According to DFT (PBEsol), Al5Cu3NiRu [P4mm] (remark: doubtful) has a G_VRH of 79.37 GPa, a Hill-averaged Young's modulus of 203.3 GPa, a C11 of 220.3 GPa, a C33 of 220.9 GPa, a Voigt-Reuss-Hill Poisson ratio ν_VRH of 0.280 and a speed of sound (longitudinal, polycrystalline) of 6.411 km s⁻¹. According to vdW-DF-cx, Zn4C [Pm-3m] has a D(E) averaged from about 0.2 eV below to about 0.2 eV above EF of 0.318 states/eV per atom, a G_VRH of 27.44 GPa, a Hill-averaged Young's modulus of 75.79 GPa, a C11 of 129.8 GPa, a C12 of 94.24 GPa and a C44 of 36.69 GPa.